First-principles data

ordered In₀.₂₅Ga₀.₅Al₀.₂₅As in I-42m, S dopant on an As site, site fraction 1/16 by DFT-r2SCAN => unit-cell parameter a 5.802 Å, lattice parameter c 11.49 Å, avg. dopant–NN distance (4 neighbors) 2.515 Å, per-atom volume change ΔV/V_0 0.278 %